| crystal | symmetry | system | functional | difference between the largest and the smallest expansion along the cell's axes, from 300 K to 1600 K, in dynamics under a universal potential [10⁻⁶/K] |
|---|---|---|---|---|
| HfTaN | P4/nmm | temperature: 1600 | PET-MAD | 5.8 |